Computed values

PBE run on monoclinic Cu₂SnS₃, biaxially strained by +2.4% in the (001) plane finished: total energy per atom referenced to zero strain = 8.736 meV/atom, avg. in-plane stress (+ = tension) = 2.872 GPa
PET-MAD-S 1.6 (machine-learned potential) run on La-123 (Ba₂LaCu₃O₇), biaxially strained by +1% in the (001) plane finished: total energy per atom referenced to zero strain = 2.231 meV/atom, avg. in-plane stress (+ = tension) = 2.585 GPa
r2SCAN run on ordered Mg₀.₂Zn₀.₈O [I4̄m2, #119], -1.5% uniaxial strain parallel to [001] finished: total energy per atom referenced to zero strain = 0.456 meV/atom, uniaxial normal stress (compression negative) = -0.735 GPa
r2SCAN run on GeSiCSn [P3m1], +1.6% biaxial strain in the (0001) plane finished: total energy per atom referenced to zero strain = 7.104 meV/atom, avg. in-plane stress (+ = tension) = 3.721 GPa
SevenNet-0 (machine-learned potential) run on CoPt3Ni4Si8 [Cm], -1% uniaxial strain along [001] finished: total energy per atom referenced to zero strain = 0.352 meV/atom, uniaxial normal stress (compression negative) = -0.828 GPa
PET-OMat-S (machine-learned potential) run on Sr₄MoFe₃O₁₂ [P4/mmm, #123], +1.5% uniaxial strain parallel to [100] finished: total energy per atom referenced to zero strain = 1.810 meV/atom, uniaxial normal stress (compression negative) = 3.062 GPa
PBE run on CuAu-I ordered In₀.₅Ga₀.₅As, biaxially strained by +1.5% in the (001) plane, cell otherwise fixed finished: total energy per atom referenced to zero strain = 4.139 meV/atom, avg. in-plane stress (+ = tension) = 1.685 GPa
AM05 run on LuAuGe [P6₃mc, #186], +0.75% uniaxial strain parallel to [112̄0] finished: total energy per atom referenced to zero strain = 0.497 meV/atom, uniaxial normal stress (compression negative) = 1.010 GPa
MACE-MPA-0 (machine-learned potential) run on FeCoB₂ [P2₁/m, #11], +1.5% uniaxial strain parallel to [001] finished: total energy per atom referenced to zero strain = 1.268 meV/atom, uniaxial normal stress (compression negative) = 3.442 GPa
SevenNet-0 (machine-learned potential) run on AgCrSeTe [R3m], +3% biaxial strain in the (0001) plane, other dimensions held finished: total energy per atom referenced to zero strain = 13.90 meV/atom, avg. in-plane stress (+ = tension) = 2.943 GPa
PBE run on wurtzite ZnS, biaxially strained by -1.6% in the (0001) plane finished: total energy per atom referenced to zero strain = 5.402 meV/atom, avg. in-plane stress (+ = tension) = -2.442 GPa
PET-OMat-S (machine-learned potential) run on FeSi-type MnSi, biaxially strained by +1% in the (111) plane finished: total energy per atom referenced to zero strain = 2.549 meV/atom, avg. in-plane stress (+ = tension) = 3.481 GPa